Calculated properties

compound & symmetry & case & method & remark & formation energy [eV per atom] \\
\hline
MoVSi2 & Cmmm & - & DFT-PBE & - & -0.16 \\
InBAlAs₃ & #8 & - & DFT-r2SCAN & - & -0.21 \\
NbTiCSi & #160 & - & DFT-PBEsol & - & -0.66 \\
PbMgO₂ & #99 & - & rev-vdW-DF2 & - & -1.85 \\
Pt2Cu3Al5 & P4/mmm & - & PET-OMat-S (machine-learned potential) & - & -0.49 \\
IrAu & Pm-3m & - & BLYP & doubtful & 0.59 \\
Al₄NPAs₂ & #160 & - & DFT-PBEsol & - & -0.44 \\
ordered As₂Se₀.₅S₀.₅ & #164 & - & vdW-DF & - & -0.02 \\
ordered Hg₀.₅Zn₀.₅Te & #156 & - & MACE-MPA-0+D3(BJ) (machine-learned potential) & - & -0.22 \\
CaCdMg₂S₄ & #8 & - & DFT-PBEsol & - & -1.31 \\
CdHgTe2 & P3m1 & P3m1 order with 38% unlike pairs & DFT-PBE & - & -0.30 \\
Mg₆S₅Te & #156 & - & MACE-MPA-0 (machine-learned potential) & - & -1.31 \\